Formula & Symmetry & System & Method & Remark & Result \\
\hline
aluminium diboride & P6/mmm & Cr-for-Al substitution (Cr_Al), 12.5% Cr substitution & r2SCAN & doubtful & total magnetization of the cell 1.956 μB; largest atomic spin magnetic moment 2.047 μB \\
KGdPdO3 & C2/m & neutral O vacancy (next to 1 Pd), 36-atom cell & r2SCAN & - & total magnetization of the cell 42 μB; largest atomic spin magnetic moment 6.749 μB \\
zinc-blende BP & F-43m & Cd substituting for B, 1 in 27 & LDA & doubtful & total magnetization of the cell 0.003 μB; largest atomic spin magnetic moment 0.000 μB \\
iron(III) titanate & C2/c & Mn-for-Fe substitution (Mn_Fe), substitution level 1/8 & PBEsol & - & total magnetization of the cell 1 μB; largest atomic spin magnetic moment 3.405 μB \\
CaCdI4 & C2/m & neutral I-on-Ca antisite, 36-atom cell & r²SCAN+D3(BJ) & - & total magnetization of the cell 3 μB \\
Sr2In4O7N & P1 & long dopant–dopant distance & PBEsol & - & total magnetization of the cell 2 μB; largest atomic spin magnetic moment 0.660 μB; pair interaction energy E_int (negative values indicate attraction) 0.001 eV \\
MgTiTa2O8 & C2 & neutral Ti-on-Ta antisite (Ti_Ta) (8-fold site), 24-atom host supercell & r²SCAN+D3(BJ) & - & total magnetization of the cell 1 μB; largest atomic spin magnetic moment 0.128 μB \\
rock-salt NaCl & Fm-3m & neutral Cl interstitial, 32-atom cell & PBEsol & - & total magnetization of the cell 1 μB; largest atomic spin magnetic moment 0.345 μB \\
YSc3Al2N6 & P2/m & neutral Sc vacancy (V_Sc) (site 2 of 2), 24-atom host supercell & HISS & doubtful & total magnetization of the cell 3 μB \\
YHBrI & - & neutral Br vacancy (V_Br) in a sheet, 36-atom host supercell & vdW-DF2 & - & total magnetization of the cell 1 μB \\
ferric orthophosphate & C2221 & Co-for-Fe substitution (Co_Fe), substitution level 1/4 & vdW-DF2 & not the ground state & total magnetization of the cell 19 μB; largest atomic spin magnetic moment 3.939 μB \\
In6PAs4Sb & P3m1 & Mg-for-In substitution (Mg_In) (site 4 of 6), substitution level 1/18 & HSE06 & doubtful & total magnetization of the cell 0.000 μB; largest atomic spin magnetic moment 0.000 μB \\
chalcopyrite magnesium silicon diphosphide & - & Re-for-Mg substitution (Re_Mg), substitution level 1/16 & PBEsol & - & total magnetization of the cell 1 μB; largest atomic spin magnetic moment 0.293 μB \\
Ag2CdSnSe4 & I-42m & P-for-Se substitution (P_Se), substitution level 1/20 & r²SCAN+D3(BJ)-ATM & - & total magnetization of the cell 1 μB; largest atomic spin magnetic moment 0.300 μB \\
Mg3Ga2SnO8 & Cm & neutral Ga vacancy (V_Ga) (site 2 of 2), 28-atom host supercell & optB88-vdW & - & total magnetization of the cell 3 μB; largest atomic spin magnetic moment 0.554 μB \\
MoSTe & Pnma & N substituting for S, 1 in 8 & HSE03 & doubtful & total magnetization of the cell 0.000 μB; largest atomic spin magnetic moment 0.000 μB \\
Ca3Mn2O7 & Cmc21 & Al-for-Mn substitution (Al_Mn), 12.5% Al substitution & PBEsol & not the ground state & total magnetization of the cell 20 μB; largest atomic spin magnetic moment 2.406 μB \\
ilmenite-type zinc metasilicate & - & Au-for-Zn substitution (Au_Zn), substitution level 1/8 & PBEsol+SOC & - & total magnetization of the cell 0.958 μB; largest atomic spin magnetic moment 0.482 μB; largest magnitude of the atomic orbital moment μL 0.214 μB \\
MnSe2O5 & C2/c & neutral Se interstitial, 32-atom cell & LDA & - & total magnetization of the cell 20 μB; largest atomic spin magnetic moment 4.783 μB \\
IrCoPt & I4mm & Ni substituting for Ir, 1 in 18 & r2SCAN & doubtful & total magnetization of the cell 0.521 μB \\
magnesium metasilicate ilmenite & - & Re-for-Mg substitution (Re_Mg), substitution level 1/14 & r2SCAN & - & total magnetization of the cell 1 μB \\
InBiTe & Pnma & Sb-for-Te substitution (Sb_Te), substitution level 1/8 & HLE16 & doubtful: the moment doesn't fit the electron count, so bands are partly filled on this k-mesh & total magnetization of the cell 0.559 μB; largest atomic spin magnetic moment 0.144 μB \\
gamma-YPS & - & Ga-for-Si substitution (Ga_Si), substitution level 1/8 & r²SCAN+D3(BJ)-ATM & - & total magnetization of the cell 1 μB; largest atomic spin magnetic moment 0.654 μB \\
scheelite-type scandium orthovanadate & I41/a & Li-for-vanadium substitution (Li_V), substitution level 1/10 & r2SCAN & - & total magnetization of the cell 4 μB; largest atomic spin magnetic moment 0.754 μB \\
Ti2Cr2CN3 & R-3m & neutral C-on-N antisite (C_N) (next to 6 Ti), 32-atom host supercell & HISS & - & total magnetization of the cell 20.3 μB; largest atomic spin magnetic moment 2.653 μB \\
Mo4Cr2S4AsSe7 & Cm & middle dopant–dopant configuration & r²SCAN+rVV10 & doubtful: the moment doesn't fit the electron count, so bands are partly filled on this k-mesh & total magnetization of the cell 8.125 μB; largest atomic spin magnetic moment 2.416 μB \\
BaScAsO5 & C2/c & neutral Ba vacancy (V_Ba), 32-atom host supercell & N12 & - & total magnetization of the cell 2 μB; largest atomic spin magnetic moment 0.659 μB \\
ScIn2CrS6 & R3 & neutral Cr-on-Sc antisite (Cr_Sc), 40-atom host supercell & r2SCAN & - & total magnetization of the cell 15 μB; largest atomic spin magnetic moment 2.968 μB \\
B20 ruthenium monosilicide & - & Co-for-Ru substitution (Co_Ru), substitution level 1/16 & BLYP & - & total magnetization of the cell 1 μB; largest atomic spin magnetic moment 0.572 μB \\
MgCd4Se2Te3 & Cm & neutral Cd vacancy (V_Cd) (next to 3 Se and 1 Te), 30-atom host supercell & AM05 & doubtful: the moment doesn't fit the electron count, so bands are partly filled on this k-mesh & total magnetization of the cell 0.683 μB; largest atomic spin magnetic moment 0.108 μB \\
CaTi2O4-type magnesium aluminium oxide & - & Fe-for-Mg substitution (Fe_Mg), substitution level 1/6 & r2SCAN & - & total magnetization of the cell 4 μB; largest atomic spin magnetic moment 3.523 μB \\
In4Ga2Se5S & P3m1 & neutral In vacancy (V_In) (site 2 of 4), 36-atom host supercell & SCAN+rVV10 & - & total magnetization of the cell 1 μB; largest atomic spin magnetic moment 0.177 μB \\